Calculated properties

HSE06 hybrid DFT run on CHf3N4Zr2 (I4mm), (1 1 0)-oriented surface, 6.8 Å thick finished: work function = 2.26 eV
r2SCAN meta-GGA run on Ag3SiTe4 (I-42m), (1 0 0)-oriented surface, 15.4 Å thick finished: work function = 4.53 eV
optB88-vdW run on AuCu2In4, (100) film, about 11 Å thick (on the ordered crystal's own axes) finished: work function = 4.40 eV
HSE06 hybrid DFT run on As2Pd7Zr (I4/mmm), (1 0 0)-oriented surface, 8.1 Å thick finished: work function = 4.47 eV
HSE06 hybrid DFT run on InNSr (P4/nmm), (1 0 0)-oriented surface, 9.6 Å thick (remark: doubtful: this k-mesh is coarse for a metal) finished: work function = 2.94 eV
r2SCAN+SOC run on GePdPt (P4/nmm), (1 0 0)-oriented surface, 7.7 Å thick finished: work function = 4.80 eV
BEEF-vdW run on Nb4VGa3 (I4/mcm), (101) surface, 6.7 Å film finished: work function = 4.03 eV
r2SCAN+SOC run on MnRhTe (F-43m), (1 1 0)-oriented surface, 6.4 Å thick finished: work function = 4.43 eV
r2SCAN meta-GGA run on CuInNi2 (I-4m2), (1 0 0)-oriented surface, 9.3 Å thick finished: work function = 4.50 eV
DFT (PBEsol) run on CuHfSi2, (100)-oriented slab, around 7 angstroms thick, outermost copper swapped out for nickel finished: work function = 4.36 eV
DFT-LDA run on GaRh3 (I4/mmm), (1 0 0)-oriented surface, 7.7 Å thick finished: work function = 5.21 eV
r2SCAN meta-GGA run on Ag2GaSiSr (I4mm), (1 0 0)-oriented surface, 8.9 Å thick finished: work function = 3.45 eV
HLE17 run on MoNbW (C2/m), (1 0 0)-oriented surface, 7.8 Å thick finished: work function = 4.25 eV
v2-sregTM run on Mg2PdSc (F-43m), (1 1 0)-oriented surface, 9.4 Å thick finished: work function = 3.58 eV
r2SCAN meta-GGA run on CZnZr2, (001)-oriented slab, ~9 Å thick, indexed on the ordered crystal's axes finished: work function = 3.82 eV
DFT (PBEsol) run on V4W3 (I4/mmm), (1 0 1)-oriented surface, 9.1 Å thick finished: work function = 4.09 eV
HISS run on S4Se4Sn3Ta (Pm), isolated sheet, 3 ML (remark: doubtful) finished: work function = 5.53 eV
r2SCAN meta-GGA run on CaGa2Ru (R-3m), (11-20)-oriented surface, 10.5 Å thick finished: work function = 3.93 eV
r2SCAN meta-GGA run on NbTaVW (F-43m), (1 1 0)-oriented surface, 11.2 Å thick finished: work function = 4.74 eV
r2SCAN meta-GGA run on IrRu2Sc3 (P-3m1), (10-10)-oriented surface, 3.9 Å thick finished: work function = 2.63 eV
HSE06 hybrid DFT run on Mg2YAs2, (11-20) film, about 11 Å thick (on the ordered crystal's own axes), with Al for the outermost Mg finished: work function = 3.98 eV
DFT (PBEsol) run on Ga2IrRuSr (I-4m2), (1 0 0)-oriented surface, 6.4 Å thick finished: work function = 3.95 eV
r2SCAN+rVV10+SOC run on Li8Pb3 (C2/m), (110) surface, 12.1 Å film finished: work function = 3.40 eV
rev-vdW-DF2 run on Cu2GaZr (Fm-3m), (1 1 0)-oriented surface, 8.7 Å thick finished: work function = 4.74 eV